reaction Co(acac)2* → Co(acac)* + acac* on Si-terminated CoSi2(111) precovered with 16.1 Si per nm², 1.49 nm² cell, acac: acetylacetonate by harmonic transition-state theory on optB88-vdW//rev-vdW-DF2 (remark: the same calculation in rev-vdW-DF2 missed its lab check on clean surfaces' barriers; the barrier may be too high, as the path starts above the reactants' lowest state; the program warned about an electronic state; may be too fast, as any rise to the separated fragments isn't counted) -> base-10 logarithm of the forward reaction rate constant in s⁻¹ at 200 °C 3.4, base-10 logarithm of the forward reaction rate constant in s⁻¹ at 300 °C 5.2, base-10 logarithm of the forward reaction rate constant in s⁻¹ at 400 °C 6.5, log10 of the reactive sticking coefficient at 300 °C 0.0
CHCHCCHC(a) → CHCHCCH(a) + C(a) on the rhodium (100) surface by harmonic transition-state theory on RPBE//rev-vdW-DF2 -> base-10 logarithm of the forward reaction rate constant in s⁻¹ at 200 °C 2.8, base-10 logarithm of the forward reaction rate constant in s⁻¹ at 300 °C 4.6, base-10 logarithm of the forward reaction rate constant in s⁻¹ at 400 °C 5.9, log10 kb (s⁻¹ per site, unit coverages) at 300 °C -3.2
the reaction Mo((CH3)3CN)2(N(CH3)2)2* → Mo((CH3)3CN)(N(CH3)2)2* + (CH3)3CN* on Mo(321) precovered with 7.8 O per nm², 1.67 nm² cell by harmonic transition-state theory on RPBE//rev-vdW-DF2 (remark: the layer rearranges into a higher form than its reference, and a lower one may exist; it may split as it lands; may be too fast, as any rise to the separated fragments isn't counted; the reactant is unbound in this method, so this means little) -> base-10 logarithm of the forward reaction rate constant in s⁻¹ at 200 °C 12.1, base-10 logarithm of the forward reaction rate constant in s⁻¹ at 300 °C 12.5, base-10 logarithm of the forward reaction rate constant in s⁻¹ at 400 °C 12.7
elementary step Mo(PF3)6* + * → Mo(PF3)5* + PF3* on Si-terminated Mo5Si3(110) by harmonic transition-state theory on rev-vdW-DF2 (remark: this method missed its lab check on barriers) -> base-10 logarithm of the forward reaction rate constant in s⁻¹ at 200 °C -0.8, base-10 logarithm of the forward reaction rate constant in s⁻¹ at 300 °C 1.7, base-10 logarithm of the forward reaction rate constant in s⁻¹ at 400 °C 3.4, log10 kb (s⁻¹ per site, unit coverages) at 300 °C -4.8, log10 of the reactive sticking coefficient at 300 °C -12.2
CH2CH* dissociating to CH2C* + H* on Al/Cu-terminated θ-CuAl2(101) by harmonic transition-state theory on RPBE//rev-vdW-DF2 (remark: the surface itself rearranges) -> base-10 logarithm of the forward reaction rate constant in s⁻¹ at 200 °C -2.5, base-10 logarithm of the forward reaction rate constant in s⁻¹ at 300 °C 0.2, base-10 logarithm of the forward reaction rate constant in s⁻¹ at 400 °C 2.2, log10 kb (s⁻¹ per site, unit coverages) at 300 °C 4.4
reaction Ir(Me-amd)(CO)2* + O* → Ir(CO)2* + CH3NC(CH3)(O)NCH3* on Ir(111) precovered with 7.4 O per nm², 1.61 nm² cell, Me-amd: N,N'-dimethylacetamidinate by harmonic transition-state theory on optB88-vdW//rev-vdW-DF2 (remark: the same calculation in rev-vdW-DF2 missed its lab check on clean surfaces' barriers; the barrier may be too high, as the path starts above the reactants' lowest state; a lower path may have been missed; only an estimate, as no saddle converged; may be too fast, as any rise to the separated fragments isn't counted) -> 200 °C forward rate constant per site at unit coverages, log10(k/s⁻¹) -6.5, 300 °C forward rate constant per site at unit coverages, log10(k/s⁻¹) -2.6, 400 °C forward rate constant per site at unit coverages, log10(k/s⁻¹) 0.1
the reaction AlH2(N(CH3)2)* → AlH2* + N(CH3)2* on Al/Cu-terminated η2-CuAl(001) (axes b < c < a) by harmonic transition-state theory on rev-vdW-DF2 (remark: this method missed its lab check on barriers) -> base-10 logarithm of the forward reaction rate constant in s⁻¹ at 200 °C 2.0, base-10 logarithm of the forward reaction rate constant in s⁻¹ at 300 °C 4.0, base-10 logarithm of the forward reaction rate constant in s⁻¹ at 400 °C 5.3, log10 kb (s⁻¹ per site, unit coverages) at 300 °C 7.5, log10 of the reactive sticking coefficient at 300 °C 0.0
H transfer from adsorbed CH3CHCH to the Ni/Si-terminated NiSi(010) surface (unit cell with b < a < c) to give CH2CHCH* and H* by harmonic transition-state theory on RPBE//rev-vdW-DF2 -> base-10 logarithm of the forward reaction rate constant in s⁻¹ at 200 °C 2.6, base-10 logarithm of the forward reaction rate constant in s⁻¹ at 300 °C 4.3, base-10 logarithm of the forward reaction rate constant in s⁻¹ at 400 °C 5.5, log10 kb (s⁻¹ per site, unit coverages) at 300 °C 4.8
Ni(CO)* → Ni* + CO* step on a NiSi2(111) surface terminated by Si and precovered with 10.4 Si atoms per nm², slab area 1.15 × 10⁻¹⁴ cm² per cell by harmonic transition-state theory on r2SCAN+rVV10//rev-vdW-DF2 (remark: the same calculation in rev-vdW-DF2 missed its lab check on clean surfaces' barriers; the surface itself rearranges) -> base-10 logarithm of the forward reaction rate constant in s⁻¹ at 200 °C -2.9, base-10 logarithm of the forward reaction rate constant in s⁻¹ at 300 °C -0.3, base-10 logarithm of the forward reaction rate constant in s⁻¹ at 400 °C 1.6, log10 kb (s⁻¹ per site, unit coverages) at 300 °C 9.0
reaction Ru(CH2CHCHCH2)(CO)3* + O* → Ru(CH2CHCHCH2)(CO)2* + CO2* on the Ru(0001) surface by harmonic transition-state theory on optB88-vdW//rev-vdW-DF2 (remark: the same calculation in rev-vdW-DF2 missed its lab check on barriers; a ligand is bound by another atom than usual; the saddle is only one stage's, and another may be higher; DFT didn't follow the whole path) -> 200 °C forward rate constant per site at unit coverages, log10(k/s⁻¹) -10.1, 300 °C forward rate constant per site at unit coverages, log10(k/s⁻¹) -6.0, 400 °C forward rate constant per site at unit coverages, log10(k/s⁻¹) -3.1
MoOCl4* + SiCl3* → MoOCl3* + SiCl4* on the Mo/Si-terminated tetragonal MoSi2(110) surface by harmonic transition-state theory on rev-vdW-DF2 (remark: this method missed its lab check on barriers) -> 200 °C forward rate constant per site at unit coverages, log10(k/s⁻¹) 5.7, 300 °C forward rate constant per site at unit coverages, log10(k/s⁻¹) 6.9, 400 °C forward rate constant per site at unit coverages, log10(k/s⁻¹) 7.8, log10 kb (s⁻¹ per site, unit coverages) at 300 °C 4.3
elementary step *AlH(acac) → *AlH + *acac on the Al/Ru termination of RuAl(110), acac: acetylacetonate by harmonic transition-state theory on optB88-vdW//rev-vdW-DF2 (remark: the same calculation in rev-vdW-DF2 missed its lab check on barriers; DFT didn't follow the whole path) -> base-10 logarithm of the forward reaction rate constant in s⁻¹ at 200 °C -4.6, base-10 logarithm of the forward reaction rate constant in s⁻¹ at 300 °C -1.8, base-10 logarithm of the forward reaction rate constant in s⁻¹ at 400 °C 0.2, log10 kb (s⁻¹ per site, unit coverages) at 300 °C 8.5
elementary step AlH(CH3)2* → Al(CH3)2* + H* on RhAl(110) (Al/Rh termination, Cl precoverage 5.9 nm⁻²), slab area 1.01 × 10⁻¹⁴ cm² per cell by harmonic transition-state theory on rev-vdW-DF2 (remark: this method missed its lab check on clean surfaces' barriers; a bond is so stretched that an adsorbate may be little more than its pieces; the layer rearranges into a higher form than its reference, and a lower one may exist; it may split as it lands) -> base-10 logarithm of the forward reaction rate constant in s⁻¹ at 200 °C 12.8, base-10 logarithm of the forward reaction rate constant in s⁻¹ at 300 °C 12.8, base-10 logarithm of the forward reaction rate constant in s⁻¹ at 400 °C 12.9
elementary step AlCl3* → AlCl2* + Cl* on the Al termination of Al3Ta(110) at 15.1 nm⁻² F precoverage, slab area 1.4 × 10⁻¹⁴ cm² per cell by harmonic transition-state theory on RPBE//rev-vdW-DF2 (remark: the surface itself rearranges; the layer rearranges into a lower form than its reference; it may split as it lands; counts from the reactant's rearranged layer; the search may have missed a lower arrangement of the layer; may include a further rebuilding of the surface; may be too fast, as any rise to the separated fragments isn't counted) -> base-10 logarithm of the forward reaction rate constant in s⁻¹ at 200 °C 9.2, base-10 logarithm of the forward reaction rate constant in s⁻¹ at 300 °C 9.8, base-10 logarithm of the forward reaction rate constant in s⁻¹ at 400 °C 10.2
the reaction CH3C(CH3)OH* → CH3C(CH2)OH* + H* on W(110) by harmonic transition-state theory on r2SCAN+rVV10//rev-vdW-DF2 (remark: the same calculation in rev-vdW-DF2 missed its lab check on barriers) -> base-10 logarithm of the forward reaction rate constant in s⁻¹ at 200 °C 10.5, base-10 logarithm of the forward reaction rate constant in s⁻¹ at 300 °C 10.9, base-10 logarithm of the forward reaction rate constant in s⁻¹ at 400 °C 11.3, log10 kb (s⁻¹ per site, unit coverages) at 300 °C 0.1
the reaction CH3CH(CH3)NC(CH3)NC(CH3)CH3* → CH3CH(CH2)NC(CH3)NC(CH3)CH3* + H* on Al-terminated NiAl(100) by harmonic transition-state theory on optB88-vdW//rev-vdW-DF2 (remark: the same calculation in rev-vdW-DF2 missed its lab check on barriers) -> base-10 logarithm of the forward reaction rate constant in s⁻¹ at 200 °C 0.9, base-10 logarithm of the forward reaction rate constant in s⁻¹ at 300 °C 2.8, base-10 logarithm of the forward reaction rate constant in s⁻¹ at 400 °C 4.1, log10 kb (s⁻¹ per site, unit coverages) at 300 °C -2.9, log10 of the reactive sticking coefficient at 300 °C 0.0
surface decomposition of CH3C(CH3)N* to CH3CCH3* + N* on the Al termination of Ni2Al3(10-11) by harmonic transition-state theory on rev-vdW-DF2 (remark: this method missed its lab check on barriers) -> base-10 logarithm of the forward reaction rate constant in s⁻¹ at 200 °C 5.6, base-10 logarithm of the forward reaction rate constant in s⁻¹ at 300 °C 7.1, base-10 logarithm of the forward reaction rate constant in s⁻¹ at 400 °C 8.1, log10 kb (s⁻¹ per site, unit coverages) at 300 °C -0.7
CH3CH(CH3)O ligand dissociation Ti(CH3CH(CH3)O)4* → Ti(CH3CH(CH3)O)3* + CH3CH(CH3)O* on the Si-terminated (111) surface of C54 TiSi2 at an Cl precoverage of 7.7 nm⁻², slab area 1.82 × 10⁻¹⁴ cm² per cell by harmonic transition-state theory on RPBE//rev-vdW-DF2 (remark: the surface itself rearranges; an adsorbed state may be short-lived; the layer rearranges into a higher form than its reference, and a lower one may exist; may include a further rebuilding of the surface; may be too fast, as any rise to the separated fragments isn't counted; the reactant is unbound in this method, so this means little) -> base-10 logarithm of the forward reaction rate constant in s⁻¹ at 200 °C -29.7, base-10 logarithm of the forward reaction rate constant in s⁻¹ at 300 °C -23.3, base-10 logarithm of the forward reaction rate constant in s⁻¹ at 400 °C -18.7
reaction Zr(N(CH3)2)3* → Zr(N(CH3)2)2* + N(CH3)2* on Al-terminated D023-ZrAl3(110) by harmonic transition-state theory on optB88-vdW//rev-vdW-DF2 (remark: the same calculation in rev-vdW-DF2 missed its lab check on barriers) -> base-10 logarithm of the forward reaction rate constant in s⁻¹ at 200 °C 2.9, base-10 logarithm of the forward reaction rate constant in s⁻¹ at 300 °C 4.6, base-10 logarithm of the forward reaction rate constant in s⁻¹ at 400 °C 5.8, log10 kb (s⁻¹ per site, unit coverages) at 300 °C 0.5
the reaction CoH(PF3)4* → Co(PF3)4* + H* on Co/Si-terminated CoSi(100) precovered with 12.8 Si per nm², 1.56 nm² cell by harmonic transition-state theory on rev-vdW-DF2 (remark: this method missed its lab check on clean surfaces' barriers; no saddle was found on the path) -> base-10 logarithm of the forward reaction rate constant in s⁻¹ at 200 °C 8.9, base-10 logarithm of the forward reaction rate constant in s⁻¹ at 300 °C 9.8, base-10 logarithm of the forward reaction rate constant in s⁻¹ at 400 °C 10.4, log10 kb (s⁻¹ per site, unit coverages) at 300 °C 2.5, log10 of the reactive sticking coefficient at 300 °C -2.0
CH4* → CH3* + H* on Si-terminated NbSi2(10-12) with 15.6 Si/nm² preadsorbed, slab area 1.53 × 10⁻¹⁴ cm² per cell by harmonic transition-state theory on RPBE//rev-vdW-DF2 (remark: an adsorbed state may be short-lived; the layer has a lower arrangement that the search missed; the layer is metastable; may be too fast, as any rise to the separated fragments isn't counted; the reactant is unbound in this method, so this means little) -> base-10 logarithm of the forward reaction rate constant in s⁻¹ at 200 °C -9.3, base-10 logarithm of the forward reaction rate constant in s⁻¹ at 300 °C -5.9, base-10 logarithm of the forward reaction rate constant in s⁻¹ at 400 °C -3.5
reaction Al(C2H5)2(EtCp)* → Al(C2H5)(EtCp)* + C2H5* on Al/Co-terminated CoAl(110) by harmonic transition-state theory on RPBE//rev-vdW-DF2 (remark: an adsorbate's ring lies on the surface, and has nearly left its metal) -> base-10 logarithm of the forward reaction rate constant in s⁻¹ at 200 °C 12.3, base-10 logarithm of the forward reaction rate constant in s⁻¹ at 300 °C 12.4, base-10 logarithm of the forward reaction rate constant in s⁻¹ at 400 °C 12.4
CCHCHCHC* → CHCHC* + CHC* step on the ScSi(010) slab with Sc and Si in its terminating layer (bulk axis order c < a < b) by harmonic transition-state theory on rev-vdW-DF2 (remark: this method missed its lab check on barriers; a much lower path may exist) -> base-10 logarithm of the forward reaction rate constant in s⁻¹ at 200 °C -4.2, base-10 logarithm of the forward reaction rate constant in s⁻¹ at 300 °C -1.1, base-10 logarithm of the forward reaction rate constant in s⁻¹ at 400 °C 1.1, log10 kb (s⁻¹ per site, unit coverages) at 300 °C 2.2
the reaction IrCl(CO)3* → Ir(CO)3* + Cl* on Si-terminated IrSi(011) (axes b < a < c) precovered with 10.2 H per nm², 1.57 nm² cell by harmonic transition-state theory on rev-vdW-DF2 (remark: this method missed its lab check on clean surfaces' barriers; the layer rearranges into a higher form than its reference, and a lower one may exist; may be too fast, as any rise to the separated fragments isn't counted) -> base-10 logarithm of the forward reaction rate constant in s⁻¹ at 200 °C 6.2, base-10 logarithm of the forward reaction rate constant in s⁻¹ at 300 °C 7.1, base-10 logarithm of the forward reaction rate constant in s⁻¹ at 400 °C 7.6